Calculated properties

We ran PBE on the (100) surface of In2GaP3 (space group I-4m2) (4.0 Å film) and found that its electron affinity is 3.63 eV.
We ran HSE06 on cubic perovskite KMgF₃ and found that its calculated energy band gap is 9.18 eV.
When RuNiSi₄ (space group #123) is calculated with PW91 (remark: doubtful: it includes the strain energy of another functional's geometry), the enthalpy of formation is -0.30 eV atom⁻¹.
We ran PBEsol on TaVC (space group P-3m1) and found that its mean density of states in a window of roughly ±0.4 eV centred on EF is 0.474 states/eV per atom.